* 4H-SiC, initial space group P63mc: PET-OMAD-S (machine-learned potential) total energy with respect to the R3m structure -729.3 meV/atom